formula & space group & system & functional & remark & energy of formation [eV] \\
\hline
Sc3ZnO & No. 176 & neutral O vacancy (V_{O}), 30-atom cell, μi = μi(pure element) & MACE-MPA-0 (machine-learned potential) & - & 6.23 \\
FeCoPdNi & No. 99 & neutral Ni vacancy (V_{Ni}), 32-atom cell, μi = μi(pure element) & PET-OMat-S (machine-learned potential) & - & 1.75 \\
SrRhAuGa2 & No. 129 & neutral Sr vacancy (V_{Sr}), 30-atom cell, μi = μi(pure element) & HSE06 & doubtful: it includes the strain energy of another functional's geometry & 3.65 \\
CaPb4S5 & I4/m & neutral Pb interstitial, 30-atom cell, from the pure elements & r²SCAN+rVV10 & - & 3.23 \\
MgGeP2 & No. 115 & neutral Mg vacancy (V_{Mg}), 32-atom cell, μi = μi(pure element) & optB88-vdW & doubtful: it includes the strain energy of another functional's geometry & 2.36 \\
Sc5InN6 & No. 47 & neutral N self-interstitial (N_{i}), 48-atom cell, μi = μi(pure element) & rev-vdW-DF2 & doubtful: it includes the strain energy of another functional's geometry & 3.55 \\
InAl2BN4 & No. 111 & neutral Al-on-In antisite (Al_{In}), 32-atom cell, μi = μi(pure element) & PBEsol & - & -3.53 \\
α-cristobalite GeO2 & P41212 & neutral Ge vacancy, 24-atom cell, Ge-rich & LDA & doubtful: it includes the strain energy of another functional's geometry & 11.90 \\